Simulation summary

With r2SCAN meta-GGA, we obtain for diffusion of interstitial Li in iridium dioxide (IrO2) (space group P4_2/mnm) a Bader charge of Li in the lowest-energy configuration of 0.86 e, a m_Li, lowest-energy state of 0 μ_B, a defect-induced volume change upon relaxation, lowest-energy state of 5.1 Å³ and a d_min(Li-O) in the lowest-energy configuration of 1.84 Å.

With r2SCAN meta-GGA, we obtain for Li migration by the interstitial mechanism in TaB2 (space group P6/mmm) a q_Bader(Li) at the transition state of 0.74 e, a μ(Li) at the transition state of 0 μ_B, a relaxation volume at the saddle point of 11.6 Å³, a minimum Li-B distance at the transition state of 1.74 Å and a minimum Li-Ta distance at the transition state of 2.09 Å.